With r²SCAN+U, we obtain for trirutile F6Fe2Li [P42nm] a bulk modulus of 80 GPa.
Calculations on BaGe2Ni2 [I4/mmm] with r2SCAN yield an energy of formation of -0.49 eV per atom.
With r²SCAN+rVV10, we obtain for S4Se2TaW2 [P3m1] a states at the Fermi level per eV per atom of its element (Ta 5d) of 0.74, a states at the Fermi level per eV per atom of its element (W 5d) of 0.017, a states at the Fermi level per eV per atom of its element (Se 4p) of 0.17 and a states at the Fermi level per eV per atom of its element (S 3p) of 0.006.
With r2SCAN, we obtain for Ti5Fe3 [P4/mmm] a reflectance (450 nm) of 57 %, a reflectance (550 nm) of 58 %, a reflectance (633 nm) of 59 % and a reflectance (650 nm) of 58 %.